Simulation summary

Q: What does r2SCAN meta-GGA give for the W-Co-Ni compound WCo3Ni4 [#139]?
A: The DOS at EF with SOC is 0.72 per eV per atom and the spin-orbit-corrected cohesive energy E_coh is 4.92 eV per atom.

Task: estimate the r2SCAN meta-GGA result for the tantalum manganese gallium carbide TaMnGaC [#164].
Answer: DOS at EF with SOC 0.38 per eV per atom

Task: estimate the r2SCAN meta-GGA result for MgAu11 [Cmmm].
Answer: DOS at EF with SOC 0.29 per eV per atom

Q: What does r2SCAN+rVV10 give for RbPaSe2 [R-3m]?
A: The DOS at EF with SOC is 0.55 per eV per atom.

Task: estimate the r2SCAN meta-GGA result for HfFeB4 [Cmmm].
Answer: DOS at EF with SOC 0.22 per eV per atom and spin-orbit-corrected cohesive energy E_coh 6.50 eV per atom

Q: What does r2SCAN meta-GGA give for the Ba-Au-Al-Sn compound Ba2Au3AlSn4 [#115]?
A: The DOS at EF with SOC is 0.35 per eV per atom.

Q: What does r2SCAN meta-GGA give for Ca2AuGe2 [C2/m]?
A: The DOS at EF with SOC is 0.29 per eV per atom.

Q: What does r2SCAN meta-GGA give for the iridium zinc silicide Ir2ZnSi [#63]?
A: The DOS at EF with SOC is 0.45 per eV per atom and the spin-orbit-corrected cohesive energy E_coh is 5.15 eV per atom.

Q: What does r2SCAN meta-GGA give for the cobalt copper antimonide CoCuSb2 [#164]?
A: The DOS at EF with SOC is 0.64 per eV per atom.

Task: estimate the r2SCAN meta-GGA result for the La-Pd-Au compound LaPd2Au [#166].
Answer: DOS at EF with SOC 0.39 per eV per atom

Task: estimate the r2SCAN meta-GGA result for the Mg-Pt-Cu compound Mg4PtCu [#97].
Answer: DOS at EF with SOC 0.37 per eV per atom and spin-orbit-corrected cohesive energy E_coh 3.07 eV per atom

Q: What does r2SCAN meta-GGA give for the Pd-Au-Sn compound Pd4Au4Sn [#139]?
A: The DOS at EF with SOC is 0.38 per eV per atom.